compound  space group  case  functional  ΔE_f [eV/atom]  experiment
tetragonal AlNaTe2  I4/mcm, no. 140  -  r2SCANh  -0.86  -
monoclinic Al2Cu2Te3Se  C2, no. 5  -  r2SCAN+rVV10  -0.47  -
double perovskite WNiCa2O6  -  -  r2SCAN+U+rVV10  -2.64  -
tetragonal lithium aluminum diselenide  I-42d, no. 122  -  DFT-r2SCAN  -1.27  -
tetragonal CuPd6Zr  P4/mmm, no. 123  -  DFT-r2SCAN  -0.47  -
orthorhombic SmKF4  Pnma, no. 62  -  DFT-r2SCAN  -4.03  -
monoclinic Ga2AgAsSe2  Cc, no. 9  -  r2SCAN+rVV10  -0.45  -
orthorhombic TiGa4O8  Cmc21, no. 36  spin polarization neglected  DFT-r2SCAN  -2.33  -
rhombohedral Mo31O48Se  R3, no. 146  -  r2SCAN+U  -1.85  -
SrCu4P3  P4/mmm  -  DFT-r2SCAN  -0.46  -
trigonal Mg4Sb2O9  P-3c1, no. 165  -  r2SCAN+rVV10  -2.44  -
La16Ga16O47Se  C2  -  DFT-HSE06  -2.73  -
trigonal Hg5Te4Se  P3m1, no. 156  -  r2SCAN+rVV10  -0.16  -
Ba2Ge  Pnma  -  DFT-r2SCAN  -0.64  -
CuCdGaS3  Cm  -  HSE06+D3  -0.70  -
tetragonal gallium(II) selenide  I4/mcm, no. 140  -  r2SCAN+rVV10  -0.47  GaSe (phase not stated): formation enthalpy -145 kJ/mol (single crystal, 298.15 K, combustion and synthesis calorimetry)